Computed values

GaAs (gallium arsenide) in F-43m, No. 216, As-site Se in the core of the 90° As-core Shockley partial, Burgers vector 1/6⟨112⟩, line along ⟨110⟩, glide plane (111), core structure: glide set, with the double-period reconstruction, one defect per 16.0 Å of line by DFT (r2SCAN) => nearest-neighbour distance of Se in the bulk, charge state +1 2.56 angstrom, Löwdin partial charge of Se in the bulk for the +1 charge state 0.00 e